* pristine Mo(110), reaction MoF6 → MoF5* + F* at a full inhibitor layer of aniline (bound by aniline → C6H6N* + ½ H2; 2.6 per nm²), at a gas pressure of 10 Pa, in a 1.54 nm² simulation cell: transition-state theory on rev-vdW-DF2//r²SCAN+rVV10 (remark: not checked against measurements; each molecule is taken to wait as the bound ion; the adsorbed precursor is ionized, so this holds only at about one per cell; the inhibitors move aside, over an unknown barrier; with estimated vibrations) log10 of the rate constant from the adsorbed state in s⁻¹ at 400 °C 1.9
* bare Ru(0001), reaction Hf(NMe2)4 → C8H23HfN4* + H* (by C-H scission; Hf(NMe2)4 = tetrakis(dimethylamido)hafnium) at a full inhibitor layer of octylphosphonic acid (bound by OctPO3H2 → PC8H18O3* + ½ H2; 5.7 per nm²), less one molecule per cell,, 1.57 nm² cell, gas at 10 Pa: transition-state theory on rev-vdW-DF2//r²SCAN+rVV10 (remark: not checked against measurements; from a constrained structure, not a true saddle; the reference layer relaxed to a lower form; with estimated vibrations) log10 of the rate constant from the adsorbed state in s⁻¹ at 250 °C -55.2
* amorphous MoO3 with 4.1 OH/nm² (model of the native oxide on Mo), reaction [C6H5N]H* + Ru(EtCp)2 → [C6H5N]Ru(EtCp)* + EtCpH (Ru(EtCp)2 = bis(ethylcyclopentadienyl)ruthenium) at a full inhibitor layer of aniline (bound by aniline + OH* → C6H6N* + H2O; 2.7 per nm²), less one molecule per cell,, at a gas pressure of 10 Pa, in a 1.46 nm² simulation cell: transition-state theory on optB88-vdW//r²SCAN+rVV10 (remark: not checked against measurements; one patch of a glass that a learned potential made; with estimated vibrations) log10 of the rate constant from the adsorbed state in s⁻¹ at 250 °C -8.0
* amorphous Si3N4 with 4.3 NH2 and 4.3 NH per nm², reaction NH2* + OctPO3H2 → C8H18O3P* + NH3 (OctPO3H2 = octylphosphonic acid), 2.33 nm² cell, gas at 10 Pa: transition-state theory on HSE06-D3(BJ)//r²SCAN+rVV10 (remark: r2SCAN+rVV10 missed its lab check on sticking probabilities; its edge-sharing tetrahedra may be unusually reactive; one patch of a glass that a learned potential made; the slab has a lower form) log10 of the rate constant from the adsorbed state in s⁻¹ at 250 °C 3.7
* bare C54-phase TiSi2(001), reaction Hf(NMe2)4 → C8H23HfN4* + H* (by C-H scission; Hf(NMe2)4 = tetrakis(dimethylamido)hafnium) at a full inhibitor layer of acetylacetone (enol) (bound by Hacac → C5H7O2* + H*; 2.6 per nm²), at a gas pressure of 10 Pa, in a 1.57 nm² simulation cell: transition-state theory on optB88-vdW//r²SCAN+rVV10 (remark: not checked against measurements; the slab has a lower form; with estimated vibrations) log10 of the rate constant from the adsorbed state in s⁻¹ at 250 °C -7.4, log10 of the reaction probability at 250 °C -19.2
* amorphous Al2O3 with 7.2×10¹⁴ OH/cm², reaction O-[C3H9Si]* + WOCl4 → O-WCl4(O[C3H9Si])* at a full inhibitor layer of (dimethylamino)trimethylsilane (bound by SiMe3(NMe2) + H* → SiC3H9* + C2H7N; 2.7 per nm²), at a gas pressure of 10 Pa, in a 1.11 nm² simulation cell: transition-state theory on rev-vdW-DF2//r²SCAN+rVV10 (remark: not checked against measurements; one patch of a glass that a learned potential made; the slab has a lower form; with estimated vibrations) log10 of the rate constant from the adsorbed state in s⁻¹ at 400 °C 0.7
* W(110), with half a layer of O in threefold hollows (2×1), reaction [C6H6N]* + Ru(EtCp)2 → EtCp* + [C6H6N]Ru(EtCp) (Ru(EtCp)2 = bis(ethylcyclopentadienyl)ruthenium) at a full inhibitor layer of aniline (bound by aniline → C6H6N* + ½ H2; 3.5 per nm²), less one molecule per cell,, 1.70 nm² cell, gas at 10 Pa: transition-state theory on optB88-vdW//r²SCAN+rVV10 (remark: not checked against measurements; a lower path may exist; an inhibitor lifts off the surface, over an unknown barrier; from a constrained structure, not a true saddle; with estimated vibrations) log10 of the rate constant from the adsorbed state in s⁻¹ at 250 °C -20.5
* amorphous SiO2 with 4.1×10¹⁴ OH/cm², reaction O-H* + Ru(tmm)(CO)3 → O-Ru(CO)3(tmm·H)* (Ru(tmm)(CO)3 = tricarbonyl(trimethylenemethane)ruthenium) at a full inhibitor layer of benzoic acid (bound by PhCOOH + OH* → C7H5O2* + H2O; 3.4 per nm²), at a gas pressure of 10 Pa, in a 1.45 nm² simulation cell: transition-state theory on rev-vdW-DF2//r²SCAN+rVV10 (remark: not checked against measurements; from a constrained structure, not a true saddle; one patch of a glass that a learned potential made; other bonds change too; the slab has a lower form; with estimated vibrations) log10 of the rate constant from the adsorbed state in s⁻¹ at 250 °C -18.6
* bare NiSi(010) surface, indexed in Pnma with b as the shortest axis, reaction [C4H9S]* + Hf(NMe2)4 → NMe2* + [C4H9S]Hf(NMe2)3 (Hf(NMe2)4 = tetrakis(dimethylamido)hafnium) at a full inhibitor layer of butanethiol (bound by BuSH → C4H9S* + H*; 4.4 per nm²), at a gas pressure of 10 Pa, in a 1.13 nm² simulation cell: transition-state theory on rev-vdW-DF2//r²SCAN+rVV10 (remark: not checked against measurements; crowded by its periodic images; from a constrained structure, not a true saddle; the slab has a lower form; with estimated vibrations) log10 of the rate constant from the adsorbed state in s⁻¹ at 250 °C -35.2
* H/4H-SiC(0001) (one H on every first-layer Si), reaction Si-H* + Ru(tmm)(CO)3 → Si-Ru(CO)3(tmm·H)* (Ru(tmm)(CO)3 = tricarbonyl(trimethylenemethane)ruthenium), at a gas pressure of 10 Pa, in a 0.98 nm² simulation cell: transition-state theory on ωB97M-V//r²SCAN+rVV10 (remark: r2SCAN+rVV10 missed its lab check on sticking probabilities; on the hexagonally stacked one of this polytype's two terraces; with estimated vibrations) log10 of the rate constant from the adsorbed state in s⁻¹ at 250 °C -7.1
* Si0.5Ge0.5(100) terminated with OH on the Si atom and H on the Ge atom of every dimer, on alternate sides of the row, reaction O-[C3H9Si]* + Ru(EtCp)2 → O-Ru(EtCp)* + [C3H9Si]EtCp (Ru(EtCp)2 = bis(ethylcyclopentadienyl)ruthenium) at a full inhibitor layer of (dimethylamino)trimethylsilane (bound by SiMe3(NMe2) + H* → SiC3H9* + C2H7N; 3.3 per nm²), at a gas pressure of 10 Pa, in a 1.22 nm² simulation cell: transition-state theory on ωB97M-V//r²SCAN+rVV10 (remark: not checked against measurements; from a constrained structure, not a true saddle; one random arrangement of the alloy; with estimated vibrations) log10 of the rate constant from the adsorbed state in s⁻¹ at 250 °C -53.3
* bare TiN(100) surface, reaction GaMe3 → GaMe2* + Me* (GaMe3 = trimethylgallium) at a full inhibitor layer of butanethiol (bound by BuSH → C4H9S* + ½ H2; 5.6 per nm²), at a gas pressure of 10 Pa, in a 1.78 nm² simulation cell: transition-state theory on optB88-vdW//r²SCAN+rVV10 (remark: not checked against measurements; from a constrained structure, not a true saddle; its electronic state is in doubt; the inhibitors move aside, over an unknown barrier; the reference layer relaxed to a lower form; with estimated vibrations) log10 of the rate constant from the adsorbed state in s⁻¹ at 250 °C -25.4
* amorphous HfO2 with 6.7 OH per nm², reaction O-[C6H15Si]* + Hf(NMe2)4 → O-Hf(NMe2)3* + [C6H15Si]NMe2 (Hf(NMe2)4 = tetrakis(dimethylamido)hafnium) at a full inhibitor layer of butyl(dimethylamino)dimethylsilane (bound by SiMe2(nBu)(NMe2) + H* → SiC6H15* + C2H7N; 2.5 per nm²), 1.19 nm² cell, gas at 10 Pa: transition-state theory on rev-vdW-DF2//r²SCAN+rVV10 (remark: not checked against measurements; from a constrained structure, not a true saddle; one patch of a glass that a learned potential made; with estimated vibrations) log10 of the rate constant from the adsorbed state in s⁻¹ at 250 °C -35.8
* Ge(100)-(2×1), with one H on each dimer atom, reaction MoF6 → MoF5* + F*, 1.28 nm² cell, gas at 10 Pa: transition-state theory on rev-vdW-DF2//r²SCAN+rVV10 (remark: this method missed its lab check on sticking probabilities; a structure isn't fully relaxed; an electron probably moves on adsorption; its electronic state is in doubt; with estimated vibrations) log10 of the rate constant from the adsorbed state in s⁻¹ at 250 °C -6.6
* amorphous Ta2O5 with 4.7 OH per square nanometre, following O-H* + MoO2Br2 → O-MoO2Br* + HBr, reaction MoO2Br* + H2 → MoHOBr(OH)*, at a gas pressure of 10 Pa, in a 1.27 nm² simulation cell: transition-state theory on ωB97M-V//r²SCAN+rVV10 (remark: not checked against measurements; one patch of a glass that a learned potential made; the precursor's own reaction is doubtful; the reference surface relaxed to a lower form; the slab has a lower form; with estimated vibrations) log10 of the rate constant from the adsorbed state in s⁻¹ at 250 °C -6.3
* pristine Rh(111), reaction [C5H14NSi]* + Ru(EtCp)2 → EtCp* + [C5H14NSi]Ru(EtCp)* (Ru(EtCp)2 = bis(ethylcyclopentadienyl)ruthenium) at a full inhibitor layer of (dimethylamino)trimethylsilane (bound by SiMe3(NMe2) → SiC5H14N* + ½ H2; 2.0 per nm²), at a gas pressure of 10 Pa, in a 0.99 nm² simulation cell: transition-state theory on optB88-vdW//r²SCAN+rVV10 (remark: not checked against measurements; crowded by its periodic images; from a constrained structure, not a true saddle; its electronic state is in doubt; r2SCAN+rVV10's magnetism here may be an artefact; with estimated vibrations) log10 of the rate constant from the adsorbed state in s⁻¹ at 250 °C -45.0
* pristine Cu(111), reaction HfCp(OMe)3 → Hf(C5H5)(OMe)2* + OMe* (HfCp(OMe)3 = (cyclopentadienyl)trimethoxohafnium) at a full inhibitor layer of aniline (bound by aniline → C6H6N* + ½ H2; 5.4 per nm²), less one molecule per cell,, at a gas pressure of 10 Pa, in a 1.48 nm² simulation cell: transition-state theory on optB88-vdW//r²SCAN+rVV10 (remark: not checked against measurements; a structure isn't fully relaxed; from a constrained structure, not a true saddle; with estimated vibrations) log10 of the rate constant from the adsorbed state in s⁻¹ at 250 °C -13.5
* pristine Co(0001), reaction [C4H7O]* + Hf(NMe2)4 → NMe2* + [C4H7O]Hf(NMe2)3* (Hf(NMe2)4 = tetrakis(dimethylamido)hafnium) at a full inhibitor layer of butanal (bound by butanal → C4H7O* + ½ H2; 6.1 per nm²), at a gas pressure of 10 Pa, in a 1.47 nm² simulation cell: transition-state theory on rev-vdW-DF2//r²SCAN+rVV10 (remark: not checked against measurements; from a constrained structure, not a true saddle; with estimated vibrations) log10 of the rate constant from the adsorbed state in s⁻¹ at 250 °C -59.7
* amorphous Si2N2O surface model with NH2, OH and NH groups at respective areal densities of 1.7, 3.4 and 3.4 nm⁻², reaction N-H* + Hf(NMe2)4 → N-Hf(NMe2)3* + HNMe2 (Hf(NMe2)4 = tetrakis(dimethylamido)hafnium) at a full inhibitor layer of (dimethylamino)trimethylsilane (bound by SiMe3(NMe2) + H* → SiC3H9* + C2H7N; 2.5 per nm²), less one molecule per cell,, at a gas pressure of 10 Pa, in a 1.18 nm² simulation cell: transition-state theory on optB88-vdW//r²SCAN+rVV10 (remark: not checked against measurements; its edge-sharing tetrahedra may be unusually reactive; one patch of a glass that a learned potential made; the slab has a lower form; with estimated vibrations) log10 of the rate constant from the adsorbed state in s⁻¹ at 250 °C -8.6
* native-oxide model for ruthenium consisting of a disordered RuO2 layer on Ru(0001) with 3.8 OH per square nanometre, reaction Ru(acac)3 → C15H20O6Ru* + H* (by C-H scission; Ru(acac)3 = tris(acetylacetonato)ruthenium), at a gas pressure of 10 Pa, in a 1.57 nm² simulation cell: transition-state theory on rev-vdW-DF2//r²SCAN+rVV10 (remark: this method missed its lab check on sticking probabilities; its electronic state is in doubt; one patch of a glass that a learned potential made; with estimated vibrations) log10 of the rate constant from the adsorbed state in s⁻¹ at 250 °C 2.3
* amorphous TiO2 (4.1 OH per nm²) after chemisorption of MoO2(acac)2 as O-MoO2(acac)* at O-H* sites with release of acetylacetone (Hacac), reaction MoO2(acac)* + H2 → (MoO2(acac)·H2)* (with its H-H bond parted), at a gas pressure of 10 Pa, in a 1.46 nm² simulation cell: transition-state theory on rev-vdW-DF2//r²SCAN+rVV10 (remark: not checked against measurements; one patch of a glass that a learned potential made; the precursor's own reaction is doubtful; with estimated vibrations) log10 of the rate constant from the adsorbed state in s⁻¹ at 250 °C -6.1